| Formula | Symmetry | Functional | Result |
|---|---|---|---|
| ZnCo3(P2O7)2 | P21/c | r2SCAN+U | calculated band gap 3.23 eV |
| K2PuHfTe4 | P2/m | r2SCAN+rVV10 | plasma frequency 1.51 eV; rms Fermi velocity 2.45 ×10⁵ m/s; resistivity times mean free path 59.7 ×10⁻¹⁶ Ω m²; lowest plasma frequency 0.35 eV; highest plasma frequency 1.97 eV; resistivity times mean free path along best axis 36.9 ×10⁻¹⁶ Ω m² |
| calcium indium plutonium bromide CaInPuBr6 | P-31c, #163 | r2SCAN+U | other spins edge below the valence band top 0.02 eV; other spins edge above the conduction band bottom 1.68 eV |
| Sr8CuIn2 intermetallic | C2/m, #12 | r2SCAN | field gradient Vzz (Cu) -0.40 ×10²¹ V/m²; field gradient's asymmetry (Cu) 0.53; quadrupole coupling size (Cu) 2.15 MHz; highest NQR line (Cu) 1.12 MHz; field gradient Vzz (In) -8.19 ×10²¹ V/m²; field gradient's asymmetry (In) 0.59 |
| Sr2La3Sn4 | P21/c | r2SCAN | sizes of spin moments (with spin-orbit coupling, La) 0.11 μB; net spin moment (with spin-orbit coupling) 0.94 μB per formula unit |
| Ta8Mn intermetallic | I4/mmm, #139 | r2SCAN | interband ε2 (3 eV) 16; interband ε2 (5 eV) 14 |
| MnFeGa intermetallic | P63/mmc, #194 | r2SCAN | nearest neighbours (Fe–Ga) 2.44 Å; nearest neighbours (Mn–Mn) 2.59 Å |
| thallium copper titanium fluoride TlCuTiF6 | P-31c, #163 | r2SCAN | net magnetic moment 0.00 μB/atom |
| thallium neptunium oxide Tl2Np2O7 | C2/m, #12 | r2SCAN shifted to the HSE06 gap | calculated onset above band gap 0.33 eV; onset of direct absorption at 10 per μm 3.67 eV; direct absorption at 589 nm 0.00 per μm; efficiency of an ideal solar cell 0.5 μm thick by direct absorption 3.3 % |
| zirconium cobalt nickel phosphide Zr4CoNiP2 | Pm, #6 | r2SCAN | mean Bader charge (Zr) 1.49 e; mean Bader charge (Co) -1.34 e; mean Bader charge (Ni) -1.31 e; mean Bader charge (P) -1.65 e |
| C16H18Cl2N2Pd | P-1, #2 | r2SCAN+rVV10 | hole mass (along a) 7.8 m_e |
| SnI2 | C2/m | r2SCAN+rVV10 | mean Bader basin volume (Sn) 25.8 Å³; mean Bader basin volume (I) 44.7 Å³ |
| Sc3RuPt2 intermetallic | P-3m1, #164 | r2SCAN | interband ε2 (3 eV) 10; interband ε2 (5 eV) 12 |
| Y2Ni4RhAs3 | P-4m2 | r2SCAN | nearest neighbours (Ni–As) 2.27 Å; nearest neighbours (Ni–Rh) 2.43 Å; nearest neighbours (Y–Ni) 3.01 Å |
| lead manganese iodide PbMn2I6 | C2/m, #12 | r2SCAN+U+rVV10 shifted to the HSE06 gap | refractive index at 589 nm (at 30° from a) 2.34; refractive index at 589 nm (along b) 2.41; refractive index at 589 nm (at 42° from c) 2.48 |
| SrCaNi(PO4)2 | P-1 | r2SCAN+U | mean Bader charge (Sr) 1.71 e; mean Bader charge (Ca) 1.62 e; mean Bader charge (Ni) 1.40 e; mean Bader charge (P) 3.86 e; mean Bader charge (O) -1.56 e |
| zirconium aluminum silicide ZrAlSi | Cmcm, #63 | r2SCAN | elastic constant (C44) 50.3 GPa; elastic constant (C55) 69.0 GPa; elastic constant (C66) 96.8 GPa |
| AlRuO4 | P21/c | r2SCAN + spin-orbit coupling | magnetic anisotropy constant 0.61 MJ/m³; magnetic anisotropy energy 0.22 meV per magnetic atom |
| Ti2FeIr2CuIn2 | P-4m2, #115 | r2SCAN | states at the Fermi level 0.54 per eV per atom |
| magnesium palladium fluoride MgPdF4 | Cmmm, #65 | r2SCAN | field gradient Vzz (Mg) 1.13 ×10²¹ V/m²; field gradient's asymmetry (Mg) 0.05; quadrupole coupling size (Mg) 5.44 MHz; highest NQR line (Mg) 1.63 MHz |
| LuOCl | R-3m, #166 | r2SCAN+rVV10 | electron density of states mass 4.1 m_e; effective density of conduction states at 300 K 2.1e+20 per cm³; distance to the next conduction band 1.55 eV; hole mass 2.4 m_e; hole density of states mass 3.1 m_e; effective density of valence states at 300 K 1.4e+20 per cm³ |
| FeRhPt2 intermetallic | P4/mmm, #123 | r2SCAN | absorption of a small sphere in water (400 to 700 nm) 9.0 μm²/μm³; absorption of a small sphere in water (700 to 1350 nm) 3.0 μm²/μm³ |
| Ca2Mg2Al15 intermetallic | R-3m, #166 | r2SCAN | volume 18.8 Å³/atom |
| calcium niobium fluoride CaNbF6 | C2/m, #12 | r2SCAN | density 2.72 g/cm³ |
| potassium strontium niobium fluoride K2SrNb6F18 | R-3, #148 | r2SCAN | volume 15.1 Å³/atom |
| tin oxide Sn2O3 | R-3, #148 | r2SCAN + spin-orbit coupling | valence spin splitting 0.00 meV; valence spin splitting coefficient α 0.00 eV Å; conduction spin splitting 0.00 meV; conduction spin splitting coefficient α 0.00 eV Å |
| C9H12N4O2S | C2/m | HSE06 | calculated least direct gap 3.77 eV; calculated band gap with spin-orbit coupling 3.74 eV |
| Lu2NS | P63/mmc, #194 | r2SCAN | resistivity times mean free path along worst axis 59.1 ×10⁻¹⁶ Ω m² |
| U3F12·H2O | Cm, #8 | r2SCAN+U | electrons per atom (filled shells, H 1s) 0.3; band centre from the valence band top (filled shells, H 1s) -7.96 eV; electrons per atom (filled shells, F 2p) 5.4; band centre from the valence band top (filled shells, F 2p) -4.59 eV |
| ordered Ni3Ge0.8Si0.2 | P4/mmm, #123 | r2SCAN | states at the Fermi level 0.47 per eV per atom |
| YFe2SiC | Cmcm | r2SCAN | elastic constant (C11) 224 GPa; elastic constant (C12) 106 GPa; elastic constant (C13) 116 GPa; elastic constant (C22) 256 GPa; elastic constant (C23) 41.9 GPa; elastic constant (C33) 276 GPa |
| C10H7NS | P-1 | r2SCAN + spin-orbit coupling | r2SCAN gap with the coupling 3.35 eV |